Calculated properties

According to PBEsol, RuCuAl4 in P4/mmm ((001) plane strained biaxially by -1%) has a V/N of 16 Å³/atom.
At the LDA level, WMoGeSi3 in P4mm ((001) plane strained biaxially by +3.6%) shows a V/N of 14 Å³/atom.
According to vdW-DF-cx, WCrO6 in Amm2 has a calculated lowest direct band-gap energy E_dir of 1.775 eV.
At the rev-vdW-DF2 level, B2NSb in P-3m1 shows a density of electronic states g(E) within roughly 0.2 eV on either side of the Fermi level of 0.241 states/eV per atom.
At the revPBE level, Pb3SnS2Se2 in Pmmm shows a ΔHf of -0.5 eV per atom.
At the PBE0 level, tin dioxide (SnO2) in P3221 shows a calculated lowest direct band-gap energy E_dir of 4.136 eV. Experimentally, SnO2 (P42/mnm) has a band gap of 3.6 eV (bulk).
According to RPBE, Ge3Si in P-3m1 (under uniaxial strain of +1.6% in the [0001] direction) has a lowest zone-center optical phonon frequency (negative if imaginary) of 55.55 cm-1.
At the HSE06@PBE level, Zn2SSe in R3m (under uniaxial strain of +0.75% in the [1-100] direction) shows a calculated E_gap of 2.3 eV.
According to PBE+D3(BJ), AgBiSbI in R3m has an incompressibility of 36 GPa.
According to PBE, SiCO4 in P63mc has a CBM effective mass of 0.63 m_0.
According to SevenNet-l3i5 (machine-learned potential), HfGeZr2S8 in P-42m has a ΔHf of -1.0 eV per atom.
At the r2SCAN level, WMoP2I2 in Pmc21 shows a density of electronic states g(E) within roughly 0.4 eV on either side of the Fermi level of 0.546 states/eV per atom.
According to MACE-MPA-0 (machine-learned potential), TiCoGe2Si2 in R3m has a ΔHf of -0.3 eV per atom.
According to LDA+U, Cu2InAlO4 in R-3m (under uniaxial strain of +2% in the [0001] direction) has a calculated lowest direct band-gap energy E_dir of 1.709 eV.
According to PET-OMat-S+D3(BJ) (machine-learned potential), Hf2SSe3 in P3m1 (under uniaxial strain of -1.2% in the [11-20] direction) has an energy relative to the unstrained structure of 1.170 meV atom⁻¹ and a longitudinal stress in uniaxial tension (+) or compression (−) of -1.364 GPa.
At the GW (G0W0 from PBE) level, YTlBr4 in Cmmm shows a calculated E_gap of 4.7 eV.